Q: What does r2SCAN+rVV10 give for the reaction O-H* + HfCl4 → O-HfCl3* + HCl at a full inhibitor layer of (dimethylamino)trimethylsilane (bound by SiMe3(NMe2) + H* → SiC3H9* + C2H7N; 3.1 per nm²), less one molecule per cell, on OH-terminated monoclinic HfO₂(1̄11) (2.3 terminal and 2.3 bridging OH nm⁻²) (cell footprint 1.31 nm²) (remark: not checked against measurements; from a constrained structure, not a true saddle; the reference layer relaxed to a lower form)?
A: The apparent activation energy relative to the separated reactants is -1.15 eV, the surface reaction barrier starting from the adsorbed state is 1.39 eV and the ΔETS = ETS(with inhibitor) − ETS(without inhibitor), best site on each surface is 1.33 eV.